First-principles data

Compound & Space group & Case & Method & Remark & Result \\
\hline
amorphous Al₂O₃ surface with an OH density of 7.2 nm⁻² & - & butyltrihydroxysilane adsorbed, surface cell area 1.11 nm² & r2SCAN+rVV10 & one patch of a glass that a learned potential made; the slab has a lower form & change in the cell's dipole moment on adsorption (positive if its positive end points outward) 0.10 e Å; zero-point correction to the adsorption energy 0.12 eV; harmonic entropy of adsorption (250 °C, 1 bar) -250 J/(mol K) \\
the reaction CHCC* → CHC* + C* on Mo(111) & - & - & rev-vdW-DF2 & not checked against measurements & reaction energy (each species adsorbed separately) -0.22 eV \\
amorphous Ga_1Zn_2O_x & - & - & HSE & a learned potential made the glass & share of the lowest empty state on Ga 15 %; share of the lowest empty state on Zn 38 %; share of the lowest empty state on O 47 % \\
gas-phase reaction TeMeCl → TeMe + Cl & - & - & a collision-limit estimate on ωB97M-V//PBE0-D3(BJ) & not checked against measurements; spin-orbit coupling is treated only roughly & log10 of an upper bound on the high-pressure rate constant in s⁻¹ (200 °C) -12.5; log10 of an upper bound on the high-pressure rate constant in s⁻¹ (300 °C) -7.6; log10 of an upper bound on the high-pressure rate constant in s⁻¹ (400 °C) -4.1 \\
amorphous In-Ga oxide (In:Ga = 1:2) & - & O atom (bonded to 2 In and 2 Ga at 1.90 to 2.27 Å), defect-free, quenched sample 2 & HSE06 on r2SCAN geometries & such values missed their lab check; a learned potential made the glass & quadrupole coupling C_Q of ¹⁷O -2.60 MHz \\
the reaction COH* → OH* + C* on Cu(111) & - & - & r2SCAN+rVV10//rev-vdW-DF2 & the same calculation in rev-vdW-DF2 missed its lab check & activation barrier from the adsorbed reactant 2.09 eV \\
adsorbate-free Si(001)-(2x1) & - & band of the symmetric C-H stretch of CH3 bonded to Si (one mode per cell) at the reacting site after the step SiH3CH3(g) → SiH2CH3* + H* (at neighbouring atoms of two dimers in one row (bare Si and bare Ge)), 2.4 nm² surface cell & rev-vdW-DF2 & the product may have lower forms & mean length of the stretching bonds 1.104 Å \\
dissociation of adsorbed CHCHCH into adsorbed CHCHC and an adsorbed H atom on Ni-terminated δ-Ni₂Si(100) (axes b < a < c) & - & - & harmonic transition-state theory on RPBE//rev-vdW-DF2 & - & log10 of the forward rate constant in s⁻¹ (200 °C) 6.0; log10 of the forward rate constant in s⁻¹ (300 °C) 7.2; log10 of the forward rate constant in s⁻¹ (400 °C) 8.2; log10 of the backward rate constant in s⁻¹ (300 °C, per site at unit coverages) 8.9 \\
V_O near the GeO₂/Ge(001) interface & - & site in the amorphous GeO₂ film, 4.9 Å off interface 2, CN = 2 (Ge) & TASK & one site in one model; the same calculation in HSE06 missed its lab check & effective correlation energy U (charge -1) -0.35 eV \\
bare amorphous InGaZnO4 & - & C atom (bonded to 2 H and 2 C) of intact adsorbed (3-dimethylaminopropyl)dimethylindium, coverage 0.86 per nm² & r2SCAN ΔSCF on r2SCAN+rVV10 geometries & not checked against measurements; one small patch, and a learned potential made the glass; partly dissociated, with a bond stretched by over 18%; at best metastable, as a reacted form is lower & core-level C 1s binding-energy shift (relative to C bonded to 2 H and 2 C in gaseous InMe2(dmp)) 0.44 eV; initial-state part of the C 1s shift (relative to C bonded to 2 H and 2 C in gaseous InMe2(dmp)) 1.47 eV; final-state (screening) part of the C 1s shift (relative to C bonded to 2 H and 2 C in gaseous InMe2(dmp)) -1.03 eV \\
the reaction Si2Cl6* → SiCl2SiCl3* + Cl* on Si-terminated CoSi2(111) precovered with 2.0 Co(Cp) per nm² & - & 1.49 nm² cell & RPBE//rev-vdW-DF2 & the barrier may be too low, as DFT didn't follow the whole path; the reactant is unbound in this method, so this means little & activation barrier from the adsorbed reactant 0.99 eV \\
m-HfO₂ & - & N-Sr pair (N_O–Sr_Hf), charge +3, at a 3-fold site of O, C1 symmetry, local vibrational mode: the highest of 2, mainly a stretch of O-N & PBEsol at r2SCAN's lattice & its lab check passed, but had no case like this & harmonic wavenumber 1319 cm-1 \\
polar orthorhombic (Pca21) ZrO2 with Sr on 3.12% of the cation sites and compensating vacancies on 1.56% of the O sites & - & (111) film at -1% biaxial strain, one quasi-random Zr31SrO63 cell, uniform polarization reversal through the tetragonal structure & r2SCAN+rVV10 & - & mean travel of the anions relative to the cations 0.545 Å; effective charge of an anion over its travel -1.98 e \\
Ir(CH2CHCCH2)Cp adsorbed on Ir(211) & - & - & rev-vdW-DF2 & this method missed its lab check & formation energy (against Ir(s), CH4(g) and H2(g)) 6.42 eV \\
RuAl & Pm-3m & Ti migration by the vacancy mechanism, on Al's site, paired with a vacancy of Al & optB86b-vdW on r2SCAN geometries & not checked against measurements; the vacancy wasn't relaxed in its final electronic state & solute-vacancy binding energy (positive if they attract) -0.07 eV \\
FeI(CO)₄ + I⁻ channel of DEA to gaseous FeI₂(CO)₄ & - & - & PBE0-D3(BJ)//ωB97X-D3(BJ) & not checked against measurements & thermochemical threshold energy at 0 K -1.38 eV \\
amorphous In-Ga-Zn oxide (In:Ga:Zn = 10:1:1) & - & In atom (bonded to 6 O at 2.10 to 2.28 Å), defect-free, quenched sample 2 & HSE06 on r2SCAN geometries & such values missed their lab check, which had only other elements; a learned potential made the glass & quadrupole coupling C_Q of ¹¹⁵In 84 MHz \\
a shorted capacitor of tetragonal (P4mm) BaTiO3 (001) between SrO-ended SrRuO3(001) electrodes & - & 21 cation planes thick, ending in TiO2, cubic perovskite SrRuO3 strained to fit the film, abrupt single-domain model & RPBE on r2SCAN+rVV10 geometries & the same calculation in r2SCAN+rVV10 missed its lab check; a band edge may be pinned at the Fermi level; includes any change in the interface's bonding & change in the electron barrier on polarization switching (pointing away from the electrode minus toward it) 0.79 eV \\
otherwise adsorbate-free Si(001)-(2×1) slab containing rebonded SB steps & - & reaction Cl* + H* → HCl(g) (recombinative desorption) at two neighbouring rebonded atoms at a step's foot (Si-Cl and Ge-H), 4.73 nm² supercell & HSE06-D3(BJ)//r2SCAN+rVV10 & not checked against measurements; a structure isn't fully relaxed; the steps were kept buckled, though a level form with spins is lower in some methods & reaction energy (to the separated products) 2.57 eV \\
pristine Ru(0001) & - & (cyclopentadienyl)tris(dimethylamido)hafnium adsorbed on a full inhibitor layer of acetic acid (bound by AcOH → C2H3O2* + ½ H2; 7.6 per nm²), less one molecule per cell,, surface cell area 1.57 nm² & transition-state theory on optB88-vdW//r2SCAN+rVV10 & not checked against measurements; with estimated vibrations & log10 of the rate constant of molecular desorption in s⁻¹ (150 °C) 10.8; log10 of the rate constant of molecular desorption in s⁻¹ (250 °C) 12.4 \\
aqueous reaction Si(OH)₃-OH + HF₂⁻ (Si–O bond scission) & - & 3 additional explicit H₂O, etchant at 1 mol L⁻¹, associative reaction path & ωB97M-V/SMD//B3LYP-D4 & this method missed its lab check & electronic energy of the reactant complex relative to the separated reactants -63.2 kJ/mol; electronic energy of the first transition state relative to the separated reactants (Si-F forms and H transfer) -16.5 kJ/mol; electronic energy of the first intermediate relative to the separated reactants (adduct) -44.1 kJ/mol; electronic energy of the second transition state relative to the separated reactants (2 H transfers) -28.9 kJ/mol; electronic energy of the second intermediate relative to the separated reactants (adduct) -49.5 kJ/mol; electronic energy of the third transition state relative to the separated reactants (Si-O breaks) -39.8 kJ/mol \\
β-Ga₂O₃ & - & interstitial N atom, net magnetization 1 μB (q = 0), 0 μB (q = -1), metastable geometry for q = 0 & HISS & the host also self-traps holes; such values missed their lab check & vertical emission energy if radiative (hole capture at charge -1) 1.59 eV; vertical photoionization energy (hole release from charge 0) 5.10 eV \\
clean (100) surface of TiN & - & reaction MoOCl4 → MoOCl3* + Cl* at a full inhibitor layer of acetylacetone (enol) (bound by Hacac → C5H7O2* + ½ H2; 3.4 per nm²), less one molecule per cell,, 1.78 nm² supercell, gas pressure 10 Pa & transition-state theory on optB88-vdW//r2SCAN+rVV10 & not checked against measurements; from a constrained structure, not a true saddle; its electronic state is in doubt; the product can fall back, so it assumes a further step that takes 1 s; with estimated vibrations & log10 of the net rate per site in s⁻¹, ignoring competing reactions (250 °C) -0.8; log10 of the net rate per site in s⁻¹, ignoring competing reactions (400 °C) -0.5; log10 of the net rate per site in s⁻¹, ignoring competing reactions (550 °C) -0.3 \\
polar orthorhombic (Pca21) ZrO2 with La on 3.12% of the cation sites, Al on 3.12% of the cation sites and compensating vacancies on 1.56% of the O sites & - & stress-free, one quasi-random Zr30LaAlO63 cell, lowest unconstrained path found for polarization reversal in 32 formula units & HSE06 on r2SCAN+rVV10 geometries & - & computed band gap (at the transition state) 5.14 eV \\